Computed values

* brannerite-type MnV2O6 (C2/m), (010) surface, ending in MnV2O6 over MnV2O6, from the bulk band edges: r2SCAN+U ionization energy 5.99 eV
* Y2SiO4(CO3) (P-1), (010) surface, ending in O (out of OC) over C (out of OC) and O, from the bulk band edges: r²SCAN electron affinity 2.36 eV
* magnesium cadmium zinc oxide Mg6CdZnO8 (P4/mmm, tetragonal), vanadium-for-magnesium substitution, site 1b, x/a = 0, y/b = 0, z/c = 0.5: r2SCAN with HSE06 band edges unpaired electrons (charge +2) 1, unpaired electrons (charge +1) 2, unpaired electrons (charge 0) 3
* ε-InSe, selenium-site vacancy, 2i site at (2/3, 1/3, 0.16): r2SCAN+rVV10 with HSE06 band edges unpaired electrons (charge 0) 0.00, unpaired electrons (charge -1) 1
* calcium ruthenium oxide CaRuO3 (Pnma, orthorhombic), dilute Mo solute: r²SCAN (remark: it replaces Ru) heat of solution at saturation 0.76 eV, change of volume 1.9 Å³ per solute atom, solute moment -0.2 μB
* rutile TiO2 (P42/mnm), V on Ti's site: r2SCAN with HSE06 band edges unpaired electrons (charge +1) 0.00, unpaired electrons (charge 0) 1, unpaired electrons (charge -1) 2, unpaired electrons (charge -2) 3
* Pb5Bi2Se2S6 (P-3m1): r2SCAN+rVV10 calculated layer band gap 0.74 eV, calculated layer band gap with spin-orbit coupling 0.35 eV
* silver niobium oxide Ag2Nb4O11 (R-3c, rhombohedral), (01-12) face, outermost layer 0.5 O (out of AgO), subsurface half a layer of NbO, AgO0.5 (out of AgO) and O: r²SCAN filled surface states above valence top 0.18 eV, tensile surface stress averaged over directions 0.2 N/m
* MgZnTe2 (I-42d), (101) surface, ending in half a plane of Te over Mg: r2SCAN+rVV10 surface energy 0.56 J/m2
* La2MgGeO6 (R-3), O vacancy: HSE transition level above valence band (+2/0) 3.35 eV, transition level below conduction band (+2/0) 2.64 eV
* (0 1 0)-oriented beta-AgGaO2 surface, outermost layer O, subsurface AgGa, from the bulk band edges: r²SCAN ionization energy 6.59 eV
* scandium aluminum nitride ScAl3N4 (Cm, monoclinic), neodymium-for-scandium substitution, at the allowed chemical potentials that minimize its formation energy: r2SCAN with HSE06 band edges (remark: further charges may be stable) formation energy with Fermi level at valence band top (charge 0) 1.65 eV